Computed values

formula & system & functional & remark & log10 of the backward rate constant in s⁻¹, including ZPE correction, at 125 °C & log10 of the backward rate constant in s⁻¹, including ZPE correction, at 400 °C \\
\hline
an O vacancy near the interface of SiO2 on the polar faces of 4H-SiC (model 4) & 5.1 Å into the amorphous SiO2 from interface 1, the Si face, (0001), of 4H-SiC against SiO2, total charge 0, reaction: Si-Si + a free H atom → Si• + H-Si, or a bridge of H & LC-ωPBE + transition-state theory with a kT/h prefactor & one path at one site in one model; not checked against measurements & -15.9 & -3.9 \\
V_O near the SiO$_2$/relaxed Si$_{0.25}$Ge$_{0.75}$(001) interface & 0.1 Å into the Si0.25Ge0.75 from interface 1, total charge 0, reaction: Si-Si + H2 → Si-H + H-Si & HSE06 + transition-state theory with a kT/h prefactor & one path at one site in one model; may include a change elsewhere in the stack; not checked against measurements & -12.5 & -1.9 \\
undercoordinated Si atom with three O neighbours near the interface in model 3 of SiO$_2$ on Si(001) & 3.6 Å into the amorphous SiO2 from interface 2, total charge 0, reaction: Si• + H2O → Si-OH + H & HISS + transition-state theory with a kT/h prefactor & one path at one site in one model; the bonds that change differ from those named; the products have a lower arrangement; not checked against measurements & -0.4 & 5.3 \\